Simulation summary

According to optB88-vdW//rev-vdW-DF2, CH₃* dissociation to CH₂* and H* on the Mo(110) surface at a precoverage of 7.1 CH₃ nm⁻² (1.12 nm² cell) (remark: the same calculation in rev-vdW-DF2 missed its lab check on clean surfaces' barriers; the layer rearranges into a higher form than its reference, and a lower one may exist) has a reverse activation energy relative to the separately adsorbed products of 0.92 eV.
At the RPBE//rev-vdW-DF2 level, the reaction H2* → 2 H* on Ru(0001) precovered with 1.9 dmbd per nm² (1.59 nm² cell, dmbd: 2,3-dimethylbutadiene) shows a reverse activation energy relative to the separately adsorbed products of 0.71 eV and a transition-state energy relative to the gas-phase reactant of -0.14 eV.
At the optB88-vdW//rev-vdW-DF2 level, the surface reaction H₂(ad) → 2 H(ad) on Rh(111) with coadsorbed PF₃ (3.0 nm⁻²) (1.01 nm² cell) (remark: the same calculation in rev-vdW-DF2 missed its lab check on clean surfaces' barriers) shows a reverse activation energy relative to the separately adsorbed products of 0.52 eV, a transition-state energy relative to the gas-phase reactant of -0.37 eV and a ΔΔE_TS (covered − clean, each vs. gas phase) of -0.02 eV.
According to r²SCAN+rVV10//rev-vdW-DF2, the reaction H2O* + O* → 2 OH* on Si-terminated tetragonal MoSi2(112) precovered with 14.5 O per nm² (1.24 nm² cell) (remark: the same calculation in rev-vdW-DF2 missed its lab check on clean surfaces' barriers; the surface itself rearranges; the layer rearranges into a lower form than its reference; the layer has a lower arrangement that the search missed; may include a further rebuilding of the surface) has a reverse activation energy relative to the separately adsorbed products of 0.05 eV.